First-principles data

At the r2SCAN level, Si on Hf's site next to W on Hf's site in monoclinic HfO2 (space group P21/c) (charge +2, atom: W with 7 O at 1.87 to 2.22 Å, part of the defect) shows a ground-state partial charge on tungsten from Bader analysis of 3.06 e.

At the r2SCAN on r2SCAN+rVV10 geometries level, a surface W atom (bonded to 2 O and 10 W, and to N of the adsorbate; 1.1 Å below the adsorbate-free surface's top heavy atom) beside the adsorbed product of the step N2H4 → NHNH2* + H* (N2H4 dissociates at a bond to H) on W(110) with half a monolayer of O adsorbed at three-fold hollows in a (2×1) pattern (surface coverage 0.88 nm⁻²) (remark: the product may have lower forms) shows an initial-state Bader charge of W (no core hole) of 0.86 e and a net Bader charge of the core-ionized tungsten atom, core-hole charge included of 0.31 e.